Simulation summary

Compound & Space group & Case & Method & Result \\
\hline
SnSb$_7$ & R3m & +0.5% [11$\bar{2}$0] uniaxial strain & SevenNet-0 (machine-learned potential) & strain energy per atom 0.097 meV per atom; axial stress under uniaxial loading (tensile positive) 0.195 GPa \\
AlBN$_2$ & P3m1 & -1% (0001) biaxial strain & PET-OMAD-S (machine-learned potential) & strain energy per atom 3.087 meV per atom; mean in-plane stress σ$_∥$ (positive = tensile) -6.162 GPa \\